According to hybrid DFT (HSE06), NbCu7 (No. 225) (remark: doubtful) has a Hill shear modulus of 40.90 GPa, a Hill-averaged Young's modulus of 110.5 GPa, a C11 of 150.5 GPa, a C12 of 109.3 GPa, a C44 of 64.48 GPa and a ν_H of 0.350.
According to hybrid DFT (HSE06), MgV2O4 (No. 160) (remark: not the ground state; doubtful: it includes the strain energy of another functional's geometry) has a formation energy of -2.81 eV per atom.
According to r²SCAN-L, W2NiPt (No. 47) has an electronic density of states near the Fermi level (within about 0.2 eV) of 0.735 states/eV per atom and an avg. Fermi velocity v_F of 3.674 10⁵ m/s.
According to hybrid DFT (HSE06), Ga2S2Te (No. 109) has a calculated electronic band gap of 3.07 eV.